Computed values

Formula; Symmetry; Method; ion-clamped dielectric constant; Index of refraction (n); Δn; sub-bandgap reflectance; Electronic polarizability αe [Å³ per formula unit]; max. polar LO freq. [1/cm]
cesium lead oxide Cs2PbO3; #63; r2SCAN; 3.70; 1.92; 0.162; 0.100; 15.3; 602